Computed values

HCO* on F-precovered Rh(111), 11.9 F nm⁻², 1.01 nm² cell
functional: rev-vdW-DF2
remark: an adsorbed state may be short-lived
d$_{min}$(C–Rh), adsorbate C to surface Rh: 1.98 Å
d$_{min}$(O–Rh), adsorbate O to surface Rh: 2.14 Å
carbon–hydrogen bond length in the adsorbate: 1.11 Å
carbon–oxygen bond length in the adsorbate: 1.22 Å